DFT results

When an In atom (bonded to 5 O; 3.75 Å from the defect) at an O vacancy with one H 2.3 Å away (charge -1; as H on metal; the missing O was bonded to 2 In and 1 Zn; the metals nearest to the vacant site are In at 1.6 Å, In at 1.8 Å, Zn at 2.3 Å, Zn at 2.8 Å and Zn at 3.3 Å) in amorphous multicomponent oxide with In, Ga and Zn cations in a mole ratio of 2:1:2 is calculated with r2SCAN (remark: not checked against measurements; a learned potential made the glass; metals trap two of the electrons, and in HSE06 such forms are almost never as stable as charge +1; without the cell's charged background, about 0.2 eV higher per unit of positive charge; with the core hole its sign may differ), the initial-state In 1s core-level shift (CLS) from the mean In binding energy in the defect-free film is 0.10 eV and the initial-state contribution to the In 1s binding energy shift, referenced to the same atom with no defect present is -0.05 eV.
When an O atom (neighbours Zn at 2.02 Å (which has 5 O), Zn at 2.06 Å (4 O), In at 2.17 Å (5 O), In at 2.22 Å (6 O)) in amorphous InGaZnO4 of low density (5.53 g/cm³) (defect-free, quenched sample 6, 1 eV broadening, energy scale calibrated to ZnO's measured peak) is calculated with r²SCAN with half a core hole (remark: such values missed their lab check; a learned potential made the glass), the rising-edge energy at 0.25 Mb in the O K-edge absorption spectrum is 531.62 eV, the spectral centroid E_c of the oxygen K-edge absorption in the range 528 to 548 eV is 538.28 eV, the O K-edge XAS peak position (1st of 3 peaks) is 534.2 eV, the O K-edge NEXAFS peak energy (2nd peak out of 3) is 538.0 eV and the energy position of peak 3 of 3 in the O K-edge absorption spectrum is 541.4 eV.